First-principles data

r2SCAN+rVV10 predicts that tetragonal O4PbTi in #88 has a magnetic moment of 0.00 μ_B/atom.

DFT-HSE06 gives CsMgScSe3 in Cmcm a magnetic moment of 0.00 μ_B/atom.

DFT-HSE06 gives tetragonal ordered PbZr0.5Ti0.5O3 in #99 a magnetic moment of 0.00 μ_B/atom.

DFT-r2SCAN predicts that cubic ordered InAs0.25P0.75 in #215 has a magnetic moment of 0.00 μ_B/atom.

r2SCAN+rVV10 gives triclinic Cu8In7Mg16Se32Ta in #1 (remark: the magnetic order is undecided) a magnetic moment of 0.03 μ_B/atom.

DFT-r2SCAN gives tetragonal Ge2W in #139 a magnetic moment of 0.00 μ_B/atom.

DFT-r2SCAN predicts that triclinic Ag8CoF28Sc4Zn3 in #2 (remark: the magnetic order is undecided) has a magnetic moment of 0.07 μ_B/atom.

DFT-r2SCAN gives SrSn3Se4 in Pm a magnetic moment of 0.00 μ_B/atom.

DFT-HSE06 gives rhombohedral GaHgSbTe in #160 a magnetic moment of 0.00 μ_B/atom.

DFT-r2SCAN gives rhombohedral Ni3Se8 in #148 (remark: the magnetic order is undecided) a magnetic moment of 0.09 μ_B/atom.

DFT-r2SCAN gives monoclinic MnNd2O6Rh in #14 (remark: 4f moments left out) a magnetic moment of 0.00 μ_B/atom.

DFT-r2SCAN gives LiMgPdSn-type AlCoFeV a magnetic moment of 0.00 μ_B/atom.

DFT-r2SCAN predicts that trigonal Al2BaO8Ti2 in #147 has a magnetic moment of 0.00 μ_B/atom.

DFT-HSE06 predicts that triclinic Ca2O7V2 in #2 has a magnetic moment of 0.00 μ_B/atom.

DFT-HSE06 predicts that BaCaTi2O6 in P4/mmm has a magnetic moment of 0.00 μ_B/atom.

DFT-r2SCAN predicts that Ti8N7 in Fm-3m has a magnetic moment of 0.00 μ_B/atom.

r2SCAN+rVV10 predicts that Li4Ta3NbO12 in R3 has a magnetic moment of 0.00 μ_B/atom.

DFT-r2SCAN predicts that orthorhombic CdPtSc in #63 has a magnetic moment of 0.00 μ_B/atom.

r2SCAN+rVV10 predicts that orthorhombic Li3MgPt2 in #25 has a magnetic moment of 0.00 μ_B/atom.

DFT-r2SCAN gives monoclinic Ba2GeSe4 in #11 a magnetic moment of 0.00 μ_B/atom.

DFT-r2SCAN gives monoclinic As2MgO8Zn2 in #14 a magnetic moment of 0.00 μ_B/atom.

DFT-HSE06 predicts that Sr2MnZrO6 in Fm-3m has a magnetic moment of 0.00 μ_B/atom.

r2SCAN+rVV10 predicts that monoclinic F5O2Sb3 in #13 has a magnetic moment of 0.00 μ_B/atom.

r2SCAN+D4 predicts that monoclinic AlCuP2S6 in #14 has a magnetic moment of 0.00 μ_B/atom.